{"compound": "Si0.5Ge0.5(100) with each Si–Ge dimer capped by OH at Si and H at Ge, alternating sides along the row", "system": "etch step (*Ge)2(*GeH)Si(OH) + HF(g) + HF(g) → (*Ge)2(*GeH)SiF + HF(g) + H2O(g) (HF replacing OH, with a second HF as the proton's relay), attack on the 1.66 Å bond of the Si with pre-reaction bonds to O (1.66 Å) and Ge (2.39, 2.39, 2.46 Å), in a cell of 1.22 nm²", "method": "r²SCAN+rVV10", "remark": "one random arrangement of the alloy", "lower limit of the transition-state imaginary vibrational frequency [cm-1]": 276}
{"compound": "amorphous SiO2 with a surface OH density of 4.1 nm⁻²", "system": "etch step (*O)3SiF + CF4(g) → (*O)2SiF2 + *OCF3 (CF4 breaking the Si-O back bond), attack on the 1.63 Å bond of the Si with pre-reaction bonds to F (1.56 Å) and O (1.61, 1.62, 1.63 Å), in a cell of 1.45 nm²", "method": "r²SCAN+rVV10", "remark": "one patch of a glass that a learned potential made; one site of one small amorphous model; the surface is metastable, as it has a lower form; so low a frequency is only rough", "lower limit of the transition-state imaginary vibrational frequency [cm-1]": 104}
{"compound": "bare (100)-oriented MgO substrate", "system": "etch step Cl2(g) → Cl (on 1 Mg) + Cl (on 1 O) (Cl2 breaking its Cl-Cl bond), in-plane cell area of 1.41 nm²", "method": "r²SCAN+rVV10", "remark": "so low a frequency is only rough", "lower limit of the transition-state imaginary vibrational frequency [cm-1]": 108}
{"compound": "bare β-Si3N4(10-10)", "system": "etch step HCl(g) → Cl (on 1 Si) + H (on 1 N) (HCl splitting its H-Cl bond, starting over Si and N), 1.32 nm² cell", "method": "r²SCAN+rVV10", "remark": "so low a frequency is only rough", "lower limit of the transition-state imaginary vibrational frequency [cm-1]": 39}
{"compound": "Si(110), with one F on each top Si atom", "system": "etch step (*Si)(*SiF)2SiF + H2O(g) + H2O(g) → (*Si)(*SiF)2Si(OH) + HF(g) + H2O(g) (H2O replacing F, with a second H2O as the proton's relay), 1.25 nm² cell", "method": "r²SCAN+rVV10", "remark": "so low a frequency is only rough", "lower limit of the transition-state imaginary vibrational frequency [cm-1]": 159}
{"compound": "bare Ru(0001)", "system": "reaction CoCp2 → Co(C5H5)* + C5H5* (CoCp2 = bis(cyclopentadienyl)cobalt), 1.01 nm² cell", "method": "r²SCAN+rVV10", "remark": "an unconfirmed saddle", "TS imaginary frequency (lower bound) [cm-1]": 34}
{"compound": "GaN(10-10) passivated with a single NH2 on every outermost Ga and a single H on every outermost N", "system": "etch step *NH + HCl(g) → Cl (on 1 Ga) + *NH-H (HCl splitting its H-Cl bond), in-plane cell area of 0.99 nm²", "method": "r²SCAN+rVV10", "remark": "the saddle covers only a later part of the step; so low a frequency is only rough", "lower limit of the transition-state imaginary vibrational frequency [cm-1]": 42}
{"compound": "F-terminated Ge(100)-(2×1) (one F per dimer atom)", "system": "etch step (*Ge)2(*GeF)GeF + HF(g) → (*Ge)2GeF2 + *GeHF (HF breaking the Ge-Ge dimer bond), in-plane cell area of 1.28 nm²", "method": "r²SCAN+rVV10", "remark": "so low a frequency is only rough", "lower limit of the transition-state imaginary vibrational frequency [cm-1]": 129}
{"compound": "AlN(0001), with NH2 on three in four of the top Al atoms and NH3 on the rest", "system": "reaction N-H* + Mo(C6H6)2 → N-Mo(C6H6)(C6H6·H)*, 1.00 nm² cell", "method": "r²SCAN+rVV10", "remark": "the polar slab has an unscreened field", "TS imaginary frequency (lower bound) [cm-1]": 982}
{"compound": "amorphous HfO2 with 6.7 OH/nm²", "system": "reaction CH3O3S* + H* → MeSO3H at a full inhibitor layer of methanesulfonic acid (bound by MeSO3H + OH* → CH3SO3* + H2O; 4.2 per nm²), supercell area of 1.19 nm²", "method": "r²SCAN+rVV10", "remark": "one patch of a glass that a learned potential made", "TS imaginary frequency (lower bound) [cm-1]": 248, "zero-point correction to the energy barrier (ΔZPE‡) [eV]": -0.04}
{"compound": "monolayer h-BN", "system": "reaction HfCl4 → HfCl3* + Cl* (dissociative adsorption), simulation cell of area 1.35 nm²", "method": "r²SCAN+rVV10", "remark": "the saddle may be that of another motion; so low a frequency is only rough", "lower limit of the transition-state imaginary vibrational frequency [cm-1]": 26}
{"compound": "bare W(110)", "system": "reaction C2H3O2* + H2O → AcOH + OH* at a full inhibitor layer of acetic acid (bound by AcOH → C2H3O2* + ½ H2; 7.4 per nm²), 1.48 nm² cell", "method": "r²SCAN+rVV10", "remark": "an unconfirmed saddle", "TS imaginary frequency (lower bound) [cm-1]": 181, "ΔZPE‡ relative to the separated reactants [eV]": 0.12}